DFT results

Within r²SCAN+rVV10, Rb2NaAgCl5 (space group Cmc21) is found to have a V$_{zz}$ at the Na nucleus of 0.62 ×10²¹ V/m², an asymmetry parameter of the electric field gradient at Na of 0.85, an absolute value of the nuclear quadrupole coupling constant of sodium of 1.56 MHz, a maximum sodium nuclear quadrupole resonance (NQR) frequency of 0.871 MHz, a V$_{zz}$ at the Ag nucleus of 14.3 ×10²¹ V/m² and an asymmetry parameter of the electric field gradient at Ag of 0.47.
orthorhombic Br$_2$ClMgNa (space group Cmcm, No. 63) was studied in r2SCAN, where its V$_{zz}$ at the Na nucleus equals -0.15 ×10²¹ V/m², its asymmetry parameter of the electric field gradient at Na equals 0.61, its absolute value of the nuclear quadrupole coupling constant of sodium equals 0.378 MHz, its maximum sodium nuclear quadrupole resonance (NQR) frequency equals 0.201 MHz, its V$_{zz}$ at the Mg nucleus equals 0.152 ×10²¹ V/m² and its asymmetry parameter of the electric field gradient at Mg equals 0.50.
monoclinic Nb$_2$TaW (space group P2/m, No. 10) was studied in r2SCAN, where its V$_{zz}$ at the Ta nucleus equals -9.66 ×10²¹ V/m², its asymmetry parameter of the electric field gradient at Ta equals 0.41, its absolute value of the nuclear quadrupole coupling constant of tantalum equals 740 MHz, its maximum tantalum nuclear quadrupole resonance (NQR) frequency equals 156 MHz, its V$_{zz}$ at the Nb nucleus equals -3.50 ×10²¹ V/m² and its asymmetry parameter of the electric field gradient at Nb equals 0.87.
Within r²SCAN+rVV10, orthorhombic CuScSnTe$_3$ (space group Pnma, No. 62) is found to have a V$_{zz}$ at the Cu nucleus of -1.35 ×10²¹ V/m², an asymmetry parameter of the electric field gradient at Cu of 0.87, an absolute value of the nuclear quadrupole coupling constant of copper of 7.19 MHz, a maximum copper nuclear quadrupole resonance (NQR) frequency of 4.02 MHz, a V$_{zz}$ at the Sc nucleus of -1.02 ×10²¹ V/m² and an asymmetry parameter of the electric field gradient at Sc of 0.68.
Within r²SCAN+rVV10, monoclinic Br$_8$Cd$_3$Cs$_2$ (space group C2/m, No. 12) is found to have a V$_{zz}$ at the Cs nucleus of -9.31 ×10²¹ V/m², an asymmetry parameter of the electric field gradient at Cs of 0.28, an absolute value of the nuclear quadrupole coupling constant of cesium of 0.772 MHz and a maximum cesium nuclear quadrupole resonance (NQR) frequency of 0.164 MHz.
Within r²SCAN+rVV10, triclinic Br$_6$Cs$_2$HgIn$_2$ (space group P$\bar{1}$, No. 2) is found to have a V$_{zz}$ at the Cs nucleus of 3.44 ×10²¹ V/m², an asymmetry parameter of the electric field gradient at Cs of 0.23, an absolute value of the nuclear quadrupole coupling constant of cesium of 0.285 MHz, a maximum cesium nuclear quadrupole resonance (NQR) frequency of 0.061 MHz, a V$_{zz}$ at the In nucleus of -16.4 ×10²¹ V/m² and an asymmetry parameter of the electric field gradient at In of 0.10.
trigonal AcCrO$_6$Po (space group P$\bar{3}$1c, No. 163) was studied in r2SCAN, where its V$_{zz}$ at the Cr nucleus equals 0.71 ×10²¹ V/m², its asymmetry parameter of the electric field gradient at Cr equals 0.60, its absolute value of the nuclear quadrupole coupling constant of chromium equals 2.58 MHz, its maximum chromium nuclear quadrupole resonance (NQR) frequency equals 1.36 MHz, its V$_{zz}$ at the Ac nucleus equals -24.6 ×10²¹ V/m² and its asymmetry parameter of the electric field gradient at Ac equals 0.05.
tetragonal Al$_3$Fe$_2$Rh (space group P4/mmm, No. 123) was studied in r2SCAN, where its V$_{zz}$ at the Fe nucleus equals 1.55 ×10²¹ V/m², its asymmetry parameter of the electric field gradient at Fe equals 0.06, its V$_{zz}$ at the Rh nucleus equals -5.05 ×10²¹ V/m² and its asymmetry parameter of the electric field gradient at Rh equals 0.38.
orthorhombic Au$_6$Cs$_5$Rb (space group Immm, No. 71) was studied in r2SCAN, where its V$_{zz}$ at the Rb nucleus equals 0.32 ×10²¹ V/m², its asymmetry parameter of the electric field gradient at Rb equals 0.07, its absolute value of the nuclear quadrupole coupling constant of rubidium equals 1.04 MHz and its maximum rubidium nuclear quadrupole resonance (NQR) frequency equals 0.522 MHz.
Within r2SCAN, SrMgRhSn2 (space group P4/nmm) is found to have a V$_{zz}$ at the Sr nucleus of 3.67 ×10²¹ V/m², an asymmetry parameter of the electric field gradient at Sr of 0.00, an absolute value of the nuclear quadrupole coupling constant of strontium of 27.1 MHz, a maximum strontium nuclear quadrupole resonance (NQR) frequency of 4.52 MHz, a V$_{zz}$ at the Mg nucleus of -0.48 ×10²¹ V/m² and an asymmetry parameter of the electric field gradient at Mg of 0.00.
Within r²SCAN+rVV10, Fr3IBr2 (space group P-3m1) is found to have a V$_{zz}$ at the I nucleus of 1.94 ×10²¹ V/m², an asymmetry parameter of the electric field gradient at I of 0.00, an absolute value of the nuclear quadrupole coupling constant of iodine of 32.2 MHz, a maximum iodine nuclear quadrupole resonance (NQR) frequency of 9.66 MHz, a V$_{zz}$ at the Br nucleus of -0.49 ×10²¹ V/m² and an asymmetry parameter of the electric field gradient at Br of 0.00.
Within r2SCAN, trigonal As$_2$LaPt$_2$Sr (space group P$\bar{3}$m1, No. 164) is found to have a V$_{zz}$ at the Sr nucleus of -2.21 ×10²¹ V/m², an asymmetry parameter of the electric field gradient at Sr of 0.00, an absolute value of the nuclear quadrupole coupling constant of strontium of 16.3 MHz, a maximum strontium nuclear quadrupole resonance (NQR) frequency of 2.72 MHz, a V$_{zz}$ at the La nucleus of -1.92 ×10²¹ V/m² and an asymmetry parameter of the electric field gradient at La of 0.00.
cubic Mg$_6$S$_8$Sc (space group Fm$\bar{3}$m, No. 225) was studied in r2SCAN, where its V$_{zz}$ at the Mg nucleus equals 0.08 ×10²¹ V/m², its asymmetry parameter of the electric field gradient at Mg equals 0.76, its absolute value of the nuclear quadrupole coupling constant of magnesium equals 0.366 MHz, its maximum magnesium nuclear quadrupole resonance (NQR) frequency equals 0.101 MHz and its V$_{zz}$ at the Sc nucleus equals 0.00 ×10²¹ V/m².
monoclinic Hg$_2$Li$_2$O$_6$Te (space group C2/m, No. 12) was studied in r2SCAN, where its V$_{zz}$ at the Li nucleus equals 0.132 ×10²¹ V/m², its asymmetry parameter of the electric field gradient at Li equals 0.02, its absolute value of the nuclear quadrupole coupling constant of lithium equals 0.128 MHz, its maximum lithium nuclear quadrupole resonance (NQR) frequency equals 0.064 MHz, its V$_{zz}$ at the Te nucleus equals -22.7 ×10²¹ V/m² and its asymmetry parameter of the electric field gradient at Te equals 0.03.
SrPd4Sn12 (space group Im-3) was studied in r2SCAN, where its V$_{zz}$ at the Sr nucleus equals 0.00 ×10²¹ V/m², its V$_{zz}$ at the Pd nucleus equals 1.03 ×10²¹ V/m², its asymmetry parameter of the electric field gradient at Pd equals 0.00, its absolute value of the nuclear quadrupole coupling constant of palladium equals 16.5 MHz, its maximum palladium nuclear quadrupole resonance (NQR) frequency equals 4.94 MHz and its V$_{zz}$ at the Sn nucleus equals 9.31 ×10²¹ V/m².
orthorhombic AlCu$_3$ (space group Pnma, No. 62) was studied in r2SCAN, where its V$_{zz}$ at the Al nucleus equals -0.29 ×10²¹ V/m², its asymmetry parameter of the electric field gradient at Al equals 0.80, its absolute value of the nuclear quadrupole coupling constant of aluminum equals 1.04 MHz and its maximum aluminum nuclear quadrupole resonance (NQR) frequency equals 0.284 MHz.
rhombohedral B$_6$GaO$_{18}$ScSr$_6$ (space group R$\bar{3}$, No. 148) was studied in r2SCAN, where its V$_{zz}$ at the B nucleus equals 2.70 ×10²¹ V/m², its asymmetry parameter of the electric field gradient at B equals 0.18, its absolute value of the nuclear quadrupole coupling constant of boron equals 2.65 MHz and its maximum boron nuclear quadrupole resonance (NQR) frequency equals 1.33 MHz.
monoclinic AsGaSnSr$_2$ (space group P2$_1$/m, No. 11) was studied in r²SCAN+rVV10, where its V$_{zz}$ at the As nucleus equals 11.6 ×10²¹ V/m², its asymmetry parameter of the electric field gradient at As equals 0.99, its absolute value of the nuclear quadrupole coupling constant of arsenic equals 87.4 MHz and its maximum arsenic nuclear quadrupole resonance (NQR) frequency equals 50.3 MHz.
Within r2SCAN, Sr3Ca2Zn2 (space group C2/m) is found to have a V$_{zz}$ at the Ca nucleus of 1.01 ×10²¹ V/m², an asymmetry parameter of the electric field gradient at Ca of 0.25, an absolute value of the nuclear quadrupole coupling constant of calcium of 0.997 MHz, a maximum calcium nuclear quadrupole resonance (NQR) frequency of 0.212 MHz, a V$_{zz}$ at the Zn nucleus of -2.49 ×10²¹ V/m² and an asymmetry parameter of the electric field gradient at Zn of 0.41.
Within r2SCAN, monoclinic AgO$_8$P$_2$Ta (space group C2/m, No. 12) is found to have a V$_{zz}$ at the P nucleus of -4.74 ×10²¹ V/m² and an asymmetry parameter of the electric field gradient at P of 0.30.
Within r2SCAN, Y3Ni2In4 (space group P-6) is found to have a V$_{zz}$ at the Y nucleus of 1.84 ×10²¹ V/m² and an asymmetry parameter of the electric field gradient at Y of 0.90.
Within r²SCAN+rVV10, C3H18ClLaNO13P3 (space group Cc) is found to have a V$_{zz}$ at the N nucleus of -2.51 ×10²¹ V/m², an asymmetry parameter of the electric field gradient at N of 0.07, an absolute value of the nuclear quadrupole coupling constant of nitrogen of 1.24 MHz, a maximum nitrogen nuclear quadrupole resonance (NQR) frequency of 0.954 MHz, a V$_{zz}$ at the La nucleus of 5.35 ×10²¹ V/m² and an asymmetry parameter of the electric field gradient at La of 0.75.
triclinic BaCo$_3$La$_2$O$_9$ (space group P$\bar{1}$, No. 2) was studied in r²SCAN+U, where its V$_{zz}$ at the Ba nucleus equals 6.30 ×10²¹ V/m², its asymmetry parameter of the electric field gradient at Ba equals 0.25, its absolute value of the nuclear quadrupole coupling constant of barium equals 35.9 MHz and its maximum barium nuclear quadrupole resonance (NQR) frequency equals 18.1 MHz.
triclinic H$_2$NpO$_6$Y (space group P$\bar{1}$, No. 2) was studied in r2SCAN, where its V$_{zz}$ at the Y nucleus equals -7.22 ×10²¹ V/m², its asymmetry parameter of the electric field gradient at Y equals 0.88, its V$_{zz}$ at the Np nucleus equals -63.9 ×10²¹ V/m², its asymmetry parameter of the electric field gradient at Np equals 0.38, its V$_{zz}$ at the H nucleus equals 4.04 ×10²¹ V/m² and its asymmetry parameter of the electric field gradient at H equals 0.05.